At the rev-vdW-DF2 level, a 4-layer stack of BN in Ab Bc Cb Bc stacking (sites lettered from the bottom, anions in capitals) (remark: not checked against measurements) shows an energy of the valence band top measured from the vacuum level above of -5.900 eV and a conduction band minimum relative to the top vacuum level of -1.786 eV.